Compound  Space group  Functional  Remark  Ratio of bulk modulus to shear modulus  Compressional wave velocity [km/s]  Sound velocity v$_{T}$ (shear mode) [km/s]  Average acoustic velocity [km/s]  T$_{Debye}$ [K]  κ$_{ph}$,min [W m-1 K-1]
YCu$_{4}$Au  F-43m, No. 216  r²SCAN  metallic, and in good metals electrons carry most of the heat  2.98  4.31  2.08  2.34  284  0.79
Nb$_{2}$Ni$_{3}$B$_{2}$  Cmmm, No. 65  r²SCAN  metallic, and in good metals electrons carry most of the heat  1.99  7.05  3.87  4.31  576  1.7
TiRhBi  F-43m, No. 216  r²SCAN  -  3.00  4.48  2.15  2.42  265  0.66
LaRu2Sn2  I4/mmm  r²SCAN  metallic, and in good metals electrons carry most of the heat  2.80  4.35  2.14  2.40  254  0.61
K2UF6  P-62m, #189  r²SCAN+U  -  2.21  4.03  2.14  2.39  286  0.75
Tl$_{2}$AgVS$_{4}$  C2/c, No. 15  r²SCAN+rVV10  -  3.57  2.46  1.11  1.25  127  0.30
Bi2Cu2O2SeS  P4mm  r²SCAN  -  2.50  3.98  2.03  2.28  265  0.68
Ti$_{2}$RuAl$_{3}$  P6$_{3}$/mmc, No. 194  r²SCAN  metallic, and in good metals electrons carry most of the heat  1.53  7.51  4.44  4.92  589  1.5
Mg$_{2}$SnSiP$_{4}$  I-4, No. 82  r²SCAN  -  2.10  6.30  3.40  3.79  398  0.90
YMn8Fe4  Cm  r²SCAN  metallic, and in good metals electrons carry most of the heat  1.24  5.00  3.11  3.43  421  1.1
Sc$_{6}$In$_{2}$ON  Fm-3m, No. 225  r²SCAN  metallic, and in good metals electrons carry most of the heat  1.35  6.56  4.00  4.42  506  1.2
MnIn$_{2}$SnO$_{6}$  R-3, No. 148  r²SCAN+U  -  2.06  5.49  2.98  3.32  420  1.1
YHf2Sn  Cmcm  r²SCAN  metallic, and in good metals electrons carry most of the heat  1.62  4.09  2.38  2.64  268  0.57
CuRh$_{2}$Te$_{4}$  Fd-3m, No. 227  r²SCAN  metallic, and in good metals electrons carry most of the heat  3.22  3.87  1.81  2.04  211  0.50
cubic CsMnF3  Pm-3m  r²SCAN+U  -  2.02  4.75  2.59  2.89  340  0.86
Ta$_{2}$Pt$_{9}$Ag  P4/mmm, No. 123  r²SCAN  metallic, and in good metals electrons carry most of the heat  2.69  4.36  2.18  2.44  291  0.78
CoFeS$_{4}$  P2$_{1}$/c, No. 14  r²SCAN  -  1.33  7.27  4.46  4.92  613  1.6
ScTaPt$_{2}$Sn$_{2}$  Pmn2$_{1}$, No. 31  r²SCAN  -  2.16  4.58  2.45  2.74  296  0.70
Sc$_{2}$Co$_{2}$Zn  C2/c, No. 15  r²SCAN  metallic, and in good metals electrons carry most of the heat  2.88  5.06  2.46  2.77  329  0.89
Sr$_{3}$Ca$_{4}$Sn$_{3}$N$_{2}$  Cmmm, No. 65  r²SCAN  metallic, and in good metals electrons carry most of the heat  1.29  4.66  2.88  3.17  318  0.66
Mg$_{2}$Mn(PO$_{4}$)$_{2}$  P2$_{1}$/c, No. 14  r²SCAN+U  -  1.95  6.57  3.62  4.04  515  1.4
Zn$_{2}$Mn$_{3}$O$_{8}$  Pmn2$_{1}$, No. 31  r²SCAN+U  -  2.54  6.85  3.48  3.90  536  1.6
Sc3ZrAu4  R-3m  r²SCAN  metallic, and in good metals electrons carry most of the heat  3.68  3.90  1.74  1.96  217  0.57
Pt$_{7}$Ge$_{2}$Sb  I4/mmm, No. 139  r²SCAN  metallic, and in good metals electrons carry most of the heat  3.81  4.07  1.79  2.02  236  0.65